crystal & symmetry & method & density of states within about 0.4 eV of the Fermi level [states/eV per atom] & spin polarisation near the Fermi level [%] & largest spin moment on one atom [μB] \\
\hline
TiCo$_{5}$ & Cmmm & PBEsol & 1.092 & -35.99 & 1.351 \\